DFT results

Calculations on Te on As's site next to a vacancy of Ga in zinc-blende GaAs (F-43m) (charge -1, spin 1/2, about Cs symmetry, nucleus: As with 4 Ga at 2.45 to 2.48 Å, 4.06 Å from the atom with the most spin, mean of 2 alike) with DFT-HSE06 (remark: sensitive to the k-mesh; the isotropic part lacks core polarization; in a test radical the isotropic part was over 25% off the all-electron value) yield a principal ⁷⁵As hyperfine value (smallest in size) of 1.25 MHz, a principal ⁷⁵As hyperfine value (middle in size) of 2.24 MHz and a principal ⁷⁵As hyperfine value (largest in size) of 58.7 MHz.
Calculations on the arsenic–lithium complex (As_N–Li_Ga) in GaN (charge -1, spin 1/2, about C3v symmetry, nucleus: As with 3 Ga at 2.30 Å and 1 Li at 2.39 Å, part of the defect and with the most spin) with DFT-HSE06 (remark: the isotropic part lacks core polarization; in a test radical the isotropic part was over 25% off the all-electron value) yield a principal ⁷⁵As hyperfine value (smallest in size) of 459 MHz, a principal ⁷⁵As hyperfine value (middle in size) of 459 MHz and a principal ⁷⁵As hyperfine value (largest in size) of 1014 MHz.